Calculated properties

At the PET-MAD-S 1.6+D3(BJ) (machine-learned potential) level, HfZrSnS6 (Cm, #8) (-1% biaxial strain in the (001) plane) shows a frequency of the lowest Γ-point optical mode (negative values denote imaginary frequencies) of 44.78 cm^-1.

At the r2SCAN+rVV10 level, ScGe2InSe5 (P3m1, #156) (on the lattice of ScGe2BiSe5) shows a frequency of the lowest Γ-point optical mode (negative values denote imaginary frequencies) of 22.80 cm^-1.

At the HSE12s level, MgLaCu2 (Fm-3m, #225) shows a frequency of the lowest Γ-point optical mode (negative values denote imaginary frequencies) of 61.40 cm^-1.

According to rigid-ion Morse (force field), GeTiO4 (Cc, #9) (-2% biaxial strain in the (100) plane) (remark: doubtful) has a frequency of the lowest Γ-point optical mode (negative values denote imaginary frequencies) of 21.41 cm^-1.

According to r2SCAN, Pd3Cu (Pmmm, #47) has a frequency of the lowest Γ-point optical mode (negative values denote imaginary frequencies) of 89.56 cm^-1, a λ of 0.456 and a 300 K electron mean free path of 8.862 nm.

At the LDA level, Hf2MoNi (P4/mmm, #123) (on the lattice of Hf2MoPd) (remark: doubtful: differences from other cells or methods may come from unequal k-meshes, smearings or other settings) shows a frequency of the lowest Γ-point optical mode (negative values denote imaginary frequencies) of 67.49 cm^-1.

According to PET-OMat-S (machine-learned potential), In2B2N3As (Pmm2, #25) has a frequency of the lowest Γ-point optical mode (negative values denote imaginary frequencies) of -251.3 cm^-1.

According to r2SCAN, Fe2PtPd (P4/mmm) has a frequency of the lowest Γ-point optical mode (negative values denote imaginary frequencies) of 107.7 cm^-1.

At the PBEsol level, CsPSSe2 (Immm, #71) shows a frequency of the lowest Γ-point optical mode (negative values denote imaginary frequencies) of 27.43 cm^-1.

At the MACE-MPA-0 (machine-learned potential) level, ordered Mg0.25Cd0.75Te (P3m1, #156) (+2% uniaxial strain along [1-100]) shows a frequency of the lowest Γ-point optical mode (negative values denote imaginary frequencies) of 23.61 cm^-1.

According to PBEsol, Mg3SSe2 (P3m1, #156) has a frequency of the lowest Γ-point optical mode (negative values denote imaginary frequencies) of 32.69 cm^-1, a ⟨ε_∞⟩ of 4.565, a mean long-wavelength refractive index of 2.136 and a Δn (n_e − n_o) of 0.027.

At the r2SCAN level, Sr2GeO4 (Fddd, #70) shows a frequency of the lowest Γ-point optical mode (negative values denote imaginary frequencies) of 68.34 cm^-1, a mean κ_lat (T = 300 K) of 5.064 W m⁻¹ K⁻¹ and a lattice thermal conductivity (κ_xx + κ_yy + κ_zz)/3 at 300 K with one isotope per element of 5.086 W m⁻¹ K⁻¹.

According to PBEsol, TiSiO4 (P63mc, #186) has a frequency of the lowest Γ-point optical mode (negative values denote imaginary frequencies) of 11.42 cm^-1, a ⟨ε_∞⟩ of 2.596, a mean long-wavelength refractive index of 1.611 and a Δn (n_e − n_o) of 0.004.

According to PET-OMat-S (machine-learned potential), InAl2PAs2 (Immm, #71) (on the lattice of GaAl2PAs2) has a frequency of the lowest Γ-point optical mode (negative values denote imaginary frequencies) of 83.23 cm^-1.

According to r2SCAN, Ba2N2F (C2/c, #15) (+2% biaxial strain in the (001) plane, other dimensions held) has a frequency of the lowest Γ-point optical mode (negative values denote imaginary frequencies) of 55.60 cm^-1.

At the r2SCAN level, AgPbBr3 (Pm) (-1.2% biaxial strain in the (001) plane) shows a frequency of the lowest Γ-point optical mode (negative values denote imaginary frequencies) of 18.33 cm^-1, a ⟨ε_∞⟩ of 4.107 and a mean long-wavelength refractive index of 2.027.

At the PET-OMAD-S (machine-learned potential) level, MoSi2-type Au2Al (+3% biaxial strain in the (110) plane) shows a frequency of the lowest Γ-point optical mode (negative values denote imaginary frequencies) of 59.32 cm^-1.

At the PET-MAD-S 1.6 (machine-learned potential) level, Hf2TiSnC4 (P3m1, #156) shows a frequency of the lowest Γ-point optical mode (negative values denote imaginary frequencies) of 72.26 cm^-1, a mean κ_lat (T = 300 K) of 35.57 W m⁻¹ K⁻¹, a lattice thermal conductivity perpendicular to the c axis at 300 K of 45.01 W m⁻¹ K⁻¹, a phonon thermal conductivity along the c-axis at 300 K of 16.70 W m⁻¹ K⁻¹ and a lattice thermal conductivity (κ_xx + κ_yy + κ_zz)/3 at 300 K with one isotope per element of 39.01 W m⁻¹ K⁻¹.

According to SevenNet-l3i5 (machine-learned potential), Sr2LiO2Br (R-3m) has a frequency of the lowest Γ-point optical mode (negative values denote imaginary frequencies) of 48.83 cm^-1.

According to PBEsol, Al4NP2Sb (P3m1, #156) (on the lattice of Ga4NP2Sb) has a frequency of the lowest Γ-point optical mode (negative values denote imaginary frequencies) of 45.21 cm^-1.

At the HSE06 level, ScRhAu2 (P4/mmm, #123) shows a frequency of the lowest Γ-point optical mode (negative values denote imaginary frequencies) of 93.98 cm^-1.

At the PET-OMAD-S (machine-learned potential) level, TiNiCuAl (F-43m, #216) (at 4 GPa) shows a frequency of the lowest Γ-point optical mode (negative values denote imaginary frequencies) of 132.9 cm^-1.

At the PBEsol level, W2SO5 (P4mm) (+1.5% biaxial strain in the (110) plane) (remark: doubtful: it relaxed to a cell whose proportions differ from the given one's by over 8%) shows a frequency of the lowest Γ-point optical mode (negative values denote imaginary frequencies) of -105.3 cm^-1.

According to r2SCAN, RuAl2 (I4/mmm, #139) (+0.75% uniaxial strain along [001]) has a frequency of the lowest Γ-point optical mode (negative values denote imaginary frequencies) of 253.9 cm^-1.

At the PBEsol+D3(BJ) level, H5NBr2 (Imm2) (on the lattice of H5NCl2) shows a frequency of the lowest Γ-point optical mode (negative values denote imaginary frequencies) of 66.56 cm^-1.

According to PBEsol, Sc3AuGa2AlGe2 (Amm2, #38) has a frequency of the lowest Γ-point optical mode (negative values denote imaginary frequencies) of 64.25 cm^-1, a λ of 0.641 and a 300 K electron mean free path of 2.880 nm.

According to r2SCAN, ScAlO3 (R-3c, #167) has a frequency of the lowest Γ-point optical mode (negative values denote imaginary frequencies) of -202.5 cm^-1, a ⟨ε_∞⟩ of 4.224, a mean long-wavelength refractive index of 2.055 and a Δn (n_e − n_o) of -0.092.

According to PBEsol, Co8Al3C (P422, #89) has a frequency of the lowest Γ-point optical mode (negative values denote imaginary frequencies) of 58.28 cm^-1.

According to PET-OMat-S (machine-learned potential), HfNb3C4 (Cmmm, #65) has a frequency of the lowest Γ-point optical mode (negative values denote imaginary frequencies) of 97.55 cm^-1.

At the r2SCAN level, HfO2 (P42/nmc) (-1.5% biaxial strain in the (110) plane) shows a frequency of the lowest Γ-point optical mode (negative values denote imaginary frequencies) of 99.05 cm^-1, a mean κ_lat (T = 300 K) of 5.906 W m⁻¹ K⁻¹, a lattice thermal conductivity perpendicular to the c axis at 300 K of 6.407 W m⁻¹ K⁻¹, a phonon thermal conductivity along the c-axis at 300 K of 4.904 W m⁻¹ K⁻¹ and a lattice thermal conductivity (κ_xx + κ_yy + κ_zz)/3 at 300 K with one isotope per element of 5.912 W m⁻¹ K⁻¹. In the lab, unstrained HfO2 (phase not stated) shows a thermal conductivity of 1.14 W/(m K) (298 to 698 K), a thermal conductivity of 1.7 W/(m K) (298 K, typical insulator ceramic, specific gravity 9.0) and a thermal conductivity of 1.73 W/(m K) (ceramic).

According to r2SCAN, AgCu2SbTe4 (I-42m) has a frequency of the lowest Γ-point optical mode (negative values denote imaginary frequencies) of 38.30 cm^-1.

At the r2SCAN level, PdIn2 (I4/mcm) (+0.8% biaxial strain in the (100) plane) shows a frequency of the lowest Γ-point optical mode (negative values denote imaginary frequencies) of 71.87 cm^-1.